{"formula": "hydroxylated wurtzite ZnO(0001), with 5.6 bridging OH per nm²", "case": "Sn atom (in C5H15N2Sn; bonded to 2 N and C, and to 2 O of the surface) of the adsorbed product of the step O-H* + SnMe(NMe2)3 → O-SnMe(NMe2)2* + HNMe2, coverage 0.92 per nm²", "xc": "PBEsol ΔSCF on r2SCAN+rVV10 geometries", "remark": "not checked against measurements; the slab has an unscreened polarization field; the product may have lower forms", "core-level Sn 3d5/2 binding-energy shift (relative to Sn bonded to 3 N and C in gaseous SnMe(NMe2)3) [eV]": -2.35}